[HSE06+D3] C2H6Zn [P21/c, monoclinic], at p = 2 GPa: lowest zone-centre optic mode frequency (negative when imaginary) = 63.81 cm-1
[PET-OMat-S (machine-learned potential)] PtNiGeSi [P4mm]: lowest zone-centre optic mode frequency (negative when imaginary) = 114.7 cm-1
[SevenNet-0 (machine-learned potential)] RuAuF6 [P-31c]: lowest zone-centre optic mode frequency (negative when imaginary) = -27.73 cm-1
[GGA-PBEsol] BeN4Sc2Si [I-42m, tetragonal]: lowest zone-centre optic mode frequency (negative when imaginary) = 229.3 cm-1, ⟨ε∞⟩ = 6.289, isotropically averaged refractive index n(λ → ∞) = 2.508, birefringence (ne − no) = 0.082
[SevenNet-0 (machine-learned potential)] Co9CuTiW [R3m, rhombohedral]: lowest zone-centre optic mode frequency (negative when imaginary) = 87.13 cm-1
[GGA-PBEsol] CdCl6InRb [P312, trigonal]: lowest zone-centre optic mode frequency (negative when imaginary) = 44.08 cm-1, ⟨ε∞⟩ = 2.828, isotropically averaged refractive index n(λ → ∞) = 1.682, birefringence (ne − no) = -0.120
[PET-OMat-S (machine-learned potential)] C2Mo2N3Ti3 [R3m, rhombohedral]: lowest zone-centre optic mode frequency (negative when imaginary) = 78.81 cm-1
[PET-OMat-S (machine-learned potential)] Cs3O4Os [I4/mmm, tetragonal]: lowest zone-centre optic mode frequency (negative when imaginary) = 36.90 cm-1
[PET-OMat-S (machine-learned potential)] CaGeNaTl [F-43m, cubic]: lowest zone-centre optic mode frequency (negative when imaginary) = 33.70 cm-1
[BEEF-vdW] LaPdAs [I41md]: lowest zone-centre optic mode frequency (negative when imaginary) = 41.56 cm-1
[BEEF-vdW] Hf3Pd5 [P4/mmm, tetragonal]: lowest zone-centre optic mode frequency (negative when imaginary) = 51.48 cm-1
[LDA] Ba4BiITe2 [I4/mmm, tetragonal]: lowest zone-centre optic mode frequency (negative when imaginary) = 35.29 cm-1
[SevenNet-0 (machine-learned potential)] AuNi2Sn [Amm2, orthorhombic] (remark: doubtful: it relaxed to a cell whose proportions differ from the given one's by over 8%): lowest zone-centre optic mode frequency (negative when imaginary) = 31.88 cm-1
[vdW-DF] AlCuMg2Te4 [I-42m, tetragonal]: lowest zone-centre optic mode frequency (negative when imaginary) = 52.57 cm-1
[PET-OMat-S (machine-learned potential)] PdPtRhZr [Pmmm, orthorhombic]: lowest zone-centre optic mode frequency (negative when imaginary) = 125.7 cm-1
[SevenNet-0 (machine-learned potential)] Al4Ni3Ru2Ti [P4mm, tetragonal]: lowest zone-centre optic mode frequency (negative when imaginary) = 63.82 cm-1
[r²SCAN] AlBaIn2Mn [P4/mmm, tetragonal]: lowest zone-centre optic mode frequency (negative when imaginary) = 69.05 cm-1
[GGA-PBEsol] CuS6Y3 [P-1, triclinic]: lowest zone-centre optic mode frequency (negative when imaginary) = 20.45 cm-1
[GGA-PBEsol] CaP6Pt [C2/m, monoclinic]: lowest zone-centre optic mode frequency (negative when imaginary) = 52.36 cm-1
[MACE-MPA-0 (machine-learned potential)] AgSbSn2 [R-3m, rhombohedral]: lowest zone-centre optic mode frequency (negative when imaginary) = 55.92 cm-1
[MACE-MPA-0 (machine-learned potential)] K2LiCrH6 [P-3m1]: lowest zone-centre optic mode frequency (negative when imaginary) = 65.96 cm-1
[SevenNet-l3i5 (machine-learned potential)] Al4CuLa2Pt [Amm2, orthorhombic]: lowest zone-centre optic mode frequency (negative when imaginary) = 65.68 cm-1
[rVV10] SnVS4 [P-3m1]: lowest zone-centre optic mode frequency (negative when imaginary) = -166.7 cm-1
[GGA-PBEsol] Au2Mo [Immm, orthorhombic]: lowest zone-centre optic mode frequency (negative when imaginary) = 70.79 cm-1
[SevenNet-l3i5 (machine-learned potential)] Au2Hf [I4/mmm, tetragonal], at p = 9 GPa: lowest zone-centre optic mode frequency (negative when imaginary) = 96.48 cm-1
[MACE-MPA-0 (machine-learned potential)] GaMn8 [I4/mmm, tetragonal]: lowest zone-centre optic mode frequency (negative when imaginary) = 95.08 cm-1
[GGA-PBEsol] Al2Se3S2 [Cm]: lowest zone-centre optic mode frequency (negative when imaginary) = 110.7 cm-1, ⟨ε∞⟩ = 8.927, isotropically averaged refractive index n(λ → ∞) = 2.988
[PET-OMAD-S (machine-learned potential)] Ti2ZnRh5 [I4/mmm]: lowest zone-centre optic mode frequency (negative when imaginary) = 80.46 cm-1
[MACE-MPA-0 (machine-learned potential)] As4Be2GeSn [I-4, tetragonal]: lowest zone-centre optic mode frequency (negative when imaginary) = 85.93 cm-1
[PET-OMat-S (machine-learned potential)] Pb4Se2SnTe3 [Imm2, orthorhombic]: lowest zone-centre optic mode frequency (negative when imaginary) = -73.62 cm-1
[r²SCAN] AgC5N6H3 [P21/c, monoclinic], uniaxial [001] strain of +2.4%, laterally clamped: lowest zone-centre optic mode frequency (negative when imaginary) = 17.63 cm-1, ⟨ε∞⟩ = 3.423, isotropically averaged refractive index n(λ → ∞) = 1.850
[r²SCAN+D3(BJ)] C16H12N2O8PtS4 [P-1, triclinic], at p = 2 GPa: lowest zone-centre optic mode frequency (negative when imaginary) = 64.22 cm-1